SevenNet-0 (machine-learned potential) gives NbWMo (C2/m) (at 16 GPa) a volume of 15.8 A^3/atom.

MACE-MPA-0 (machine-learned potential) gives TaNb2Ru8Co (Cm) a volume of 14.7 A^3/atom.

r2SCAN meta-GGA gives Bi2SbS2 (C2/m) (ε_biax = +3% in the (001) plane) a volume of 30.1 A^3/atom.

DFT (PBEsol) predicts that MnNi3Pt (I4mm) (remark: not the ground state) has a volume of 11.7 A^3/atom.

MACE-MPA-0 (machine-learned potential) predicts that Cu2CdHfSe4 (I-42m) has a volume of 25.2 A^3/atom.

vdW-DF3-opt1 gives In2B2NAs3 (Amm2) a volume of 17.7 A^3/atom.

DFT (PBEsol) predicts that Ag6SeO6 (R-3) (ε_biax = -1% in the (11-20) plane) has a volume of 13.3 A^3/atom.

DFT (PBEsol) gives Ni5AlAs (P4/mmm) a volume of 11.8 A^3/atom.